Simulation summary

r²SCAN+rVV10 run on WCl5 adsorbed on bare bixbyite Y2O3(111), coverage 0.52 per nm², intact finished: shortest bond from adsorbate Cl to surface Y = 2.88 angstrom, shortest bond from adsorbate W to surface O = 1.82 angstrom, largest W-Cl bond length change upon adsorption = 0.359 angstrom
r²SCAN on HSE06 geometries run on wurtzite gallium(III) nitride (space group No. 186), substitutional As on the N site complexed with substitutional Li on the Ga site, charge -1, spin 1/2, about C3v symmetry, nucleus: Li with 3 N at 1.96 Å, 1 As at 2.39 Å and 3 Ga at 2.64 Å, part of the defect, 2.39 Å from the atom with the most spin finished: ⁷Li Fermi contact coupling A_iso = -3.72 MHz, dipolar HFCC A_dip of ⁷Li (A∥ = A_iso + 2A_dip) = 1.83 MHz, CQ(⁷Li) = -0.38 MHz, net spin within the atom's Voronoi cell = 0.038 electrons
DFT (r2SCAN) run on non-crystalline In–Ga–Zn oxide with [In]:[Ga]:[Zn] = 3:2:1, O atom (bonded to 1 In, 1 Ga and 1 Zn; 2.82 Å from the defect) at interstitial H (charge -1; as H on metal; nearest metals In at 1.8 Å, In at 1.9 Å, In at 2.7 Å, In at 3.0 Å and Zn at 3.2 Å) (remark: not checked against measurements; a learned potential made the glass; usually not the lowest form at this charge; without the cell's charged background, about 0.2 eV higher per unit of positive charge; with the core hole its sign may differ) finished: initial-state ΔBE(O 1s) vs. the O mean in the defect-free film = -0.31 eV, initial-state oxygen 1s core-electron binding energy minus that of the same atom without the defect = -0.03 eV
DFT (PBEsol) run on BAs (boron monoarsenide) (space group No. 216), relaxed [111] tensile loading at a fixed hydrostatic pressure of 8 GPa, with the pressurized crystal as the stress and strain reference finished: true tensile stress at 15% strain = 37.4 GPa, true tensile stress at 17.5% strain = 38.5 GPa, true tensile stress at 20% strain = 37.7 GPa, true tensile stress at 22.5% strain = 32.7 GPa
ωB97X-D3(BJ) run on product complex of the gas-phase reaction Hf(N(CH3)2)3Cp + HOSiH2OSiH2OH → Hf(OSiH2OSiH2OH)(N(CH3)2)2Cp + HN(CH3)2, singlet; path: direct proton transfer from the second OH; second reactant: a molecular model of a pair of neighbouring silanols; surface modeled: silica finished: Hf-O internuclear distance for the bond formed in going from reactants to products = 2.02 angstrom, Mayer bond order of the Hf–O bond formed in the reaction = 0.82, H-N internuclear distance for the bond formed in going from reactants to products = 1.02 angstrom, Mayer bond order of the H–N bond formed in the reaction = 0.94, H-O internuclear distance for the bond formed in going from reactants to products = 1.00 angstrom, Mayer bond order of the H–O bond formed in the reaction = 0.81
HSE06 on r²SCAN+rVV10 geometries run on polar orthorhombic (Pca21) HfO2 with Gd on 6.25% of the cation sites and compensating vacancies on 1.56% of the O sites, (001) film at +2% biaxial strain, one quasi-random Hf30Gd2O63 cell, uniform polarization reversal with the polar and spacer layers swapping roles (remark: 4f levels left out) finished: theoretical bandgap energy (at the transition state) = 4.95 eV
r²SCAN-D4//rev-vdW-DF2 run on sublimation In2(CH2SiMe3)4(dmae)2(s) → In2(CH2SiMe3)4(dmae)2(g) (CH2SiMe3 has SMILES C[Si](C)(C)[CH2-]), molecular solid, C2/c, 2 f.u. per primitive cell (remark: the same calculation in rev-vdW-DF2 missed its lab check on differences between like compounds) finished: static energy of sublimation ΔE_sub, phonons and molecular vibrations excluded = 146.7 kJ/mol, sublimation enthalpy at 298 K from the static energy with a −2RT correction = 141.8 kJ/mol, dispersion component (D4) of the static energy of sublimation = 108.6 kJ/mol
RPBE on r²SCAN geometries run on Ni3Si (space group Pm-3m), Ir migration by the vacancy mechanism, on Ni's site, paired with a vacancy of Ni, rich limits set by the pure elements or spontaneous vacancies, ignoring other compounds (remark: the same calculation in r2SCAN missed its lab check; diffusion in real samples may be far faster) finished: diffusion activation energy at the equilibrium vacancy concentration under Ni-rich conditions = 2.49 eV, diffusion activation energy at the equilibrium vacancy concentration under Si-rich conditions = 1.92 eV
LC-ωPBE-D3(BJ)/SMD//B3LYP-D4 run on Si–C bond cleavage in the low-k organosilicate cluster model Si(OSiH3)(OH)2–CH3 by F⁻ with NH4⁺ in aqueous solution, 3 additional explicit water molecules, 1 M preassociated etchant, associative pathway (remark: this method missed its lab check) finished: G(reactant complex) − G(separated reactants) at 25 °C = 21.2 kJ/mol, first transition-state free energy referenced to the reactants at infinite separation (silicon–fluorine bond formation, 25 °C) = 58.5 kJ/mol, G(adduct intermediate) − G(separated reactants) at 25 °C = 44.7 kJ/mol, free energy of the second transition state (Si–C bond breaking and hydrogen transfer) relative to the isolated reactants at 25 °C = 177.0 kJ/mol, free energy of the product complex with respect to the isolated reactants at 25 °C = -59.5 kJ/mol
hybrid DFT (HSE06) run on 4H-SiC (space group P63mc), As on Si's site next to B on C's site, 4H polytype, charge +1, spin 1/2, on the quasi-cubic site of C and the quasi-cubic site of Si, about C1 symmetry, nucleus: As with 3 C at 1.93 Å and 1 B at 1.94 Å, part of the defect, 1.94 Å from the atom with the most spin (remark: probably depends on the cell's size; the isotropic part lacks core polarization; in a test radical the isotropic part was over 25% off the all-electron value) finished: smallest-magnitude principal value of the ⁷⁵As hyperfine tensor = -44.0 MHz, intermediate-magnitude principal value of the ⁷⁵As hyperfine tensor = -46.4 MHz, arsenic-75 hyperfine tensor eigenvalue with the largest absolute value = -49.7 MHz
r²SCAN+rVV10//rev-vdW-DF2 run on reaction Ni(CH2CHCH2)Cp(g) + 3/2 CH3OH(g) → Ni(s) + 8/3 CH3CHCH2(g) + 3/2 CO(g) (remark: this method missed its lab check, putting depositions too far uphill) finished: E_elec(products) − E_elec(reactants) = 0.23 eV, free energy change of the reaction at 200 °C, 1 bar of each gas = -1.34 eV, free energy change of the reaction at 300 °C, 1 bar of each gas = -1.64 eV, free energy change of the reaction at 400 °C, 1 bar of each gas = -1.93 eV
hybrid DFT (HSE06) run on zircon-type hafnium orthosilicate, Si-on-Hf antisite, spin magnetic moments of 2 and 1 μB in charge states +2 and +1, respectively (remark: the same atoms are lower as another defect; a real capture probably passes through an excited state; such barriers missed their lab check, and real ones can be far lower) finished: classical activation energy for hole capture at charge +1, from the CC diagram = 0.09 eV, Eb (Marcus), hole capture, q = +1 = 0.09 eV
HSE06 on r²SCAN+rVV10 geometries run on Ba-doped, O-deficient tetragonal ZrO2 (P42/nmc) with Ba on 6.25% of cation sites and compensating vacancies on 3.12% of O sites, on a (111) polar-phase template at 0% epitaxial strain, in its own energetically favored orientation, one Zr30Ba2O62 quasirandom configuration (remark: not checked against measurements; the tetragonal cell is distorted, and is tetragonal only on average) finished: HOMO energy relative to the polar Pca2_1 film, anion-aligned = 0.11 eV, E_CBM − E_CBM(polar Pca21 film), aligned at the anions = 0.11 eV
LAK on r²SCAN geometries run on amorphous In-Ga oxide (In:Ga = 1:5), O atom (bonded to 3 Ga; 3.76 Å from the defect) at interstitial H (charge -1; as a hydroxyl; nearest metals Ga at 2.6 Å, In at 2.7 Å, Ga at 2.8 Å, Ga at 2.9 Å and Ga at 3.2 Å) (remark: such values missed their lab check; a learned potential made the glass; metals trap two of the electrons, and in HSE06 such forms are almost never as stable as charge +1; includes a lasting rearrangement of the glass; the sign means little, as η is near 1) finished: C_Q (e²qQ/h) of ¹⁷O = -4.11 MHz
harmonic transition-state theory on optB88-vdW//rev-vdW-DF2 run on the reaction Ni(CH2CHCH2)2* → Ni(CH2CHCH2)(CH2CCH2)* + H* on Ni-terminated δ-Ni2Si(100) (axes b < a < c) precovered with 13.4 Si per nm², 1.05 nm² cell (remark: the same calculation in rev-vdW-DF2 missed its lab check on clean surfaces' barriers; the barrier may be far too high, as the path may not begin at the reactant's lowest pose; the surface itself rearranges; DFT didn't follow the whole path; may be too fast, as any rise to the separated fragments isn't counted) finished: log10 of the reactive sticking probability at 300 °C = 0.0
PBEsol on HSE06 geometries run on HfZrO4 (space group Pc), Sr on Hf's site, polar orthorhombic phase, Hf and Zr in alternate (001) planes, charge -1, spin 1/2, about C1 symmetry (remark: this charge is never the stable one) finished: combined contribution of all hafnium atoms to the net spin magnetisation = -0.01 electrons, combined contribution of all oxygen atoms to the net spin magnetisation = 0.99 electrons, combined contribution of all strontium atoms to the net spin magnetisation = 0.02 electrons, combined contribution of all zirconium atoms to the net spin magnetisation = 0.00 electrons